Computed values

hexagonal Zr2Ta3Fe (P63/mmc)
functional: r2SCAN meta-GGA
Curie temperature: 198 K